Computed values

Formula	Symmetry	Case	Functional	Result
Cs4PbCl6	R-3c	-0.8% equibiaxial strain in (11-20)	PET-OMAD-S (machine-learned potential)	energy relative to the unstrained cell 0.383 meV/atom; mean in-plane stress, positive in tension -0.207 GPa
Ta4WN5	P-6m2	-1% uniaxial strain along [0001]	PET-OMat-S (machine-learned potential)	energy relative to the unstrained cell 2.267 meV/atom; uniaxial stress, positive in tension -6.769 GPa